DFT results

r²SCAN run on ordered Hf₀.₅Zr₀.₅O₂ in Pc, Hf-site Ta adjacent to O-site C (Ta_Hf–C_O), polar orthorhombic, layer-by-layer Hf/Zr ordering on (001), defect charge -3, O site (nearest neighbors: 2 Hf at 2.13–2.25 Å, 2 Zr at 2.13–2.26 Å) (remark: such values missed their lab check) finished: initial-state O 1s BE shift vs. pristine bulk (one atom, 3.2 Å from defect center) = -0.49 eV, initial-state O 1s BE shift vs. pristine bulk (one atom, 3.3 Å from defect center) = -0.50 eV, initial-state O 1s BE shift vs. pristine bulk (one atom, 3.5 Å from defect center) = -0.38 eV, initial-state O 1s BE shift vs. pristine bulk (one atom, 3.6 Å from defect center) = -0.46 eV, initial-state O 1s BE shift vs. pristine bulk (one atom, 4.4 Å from defect center) = -0.59 eV
r²SCAN+rVV10 run on acetylacetone (enol) adsorbed on GaN(10-10), with one NH2 on each top Ga and one H on each top N, coverage 1.01 per nm², reacted: split into C5H7O2 (unbound) and H (on N), 1 O-H bond opened (remark: not checked against measurements; other products may be lower) finished: E_ads for reactive adsorption from the gas phase (negative if exothermic) = -1.26 eV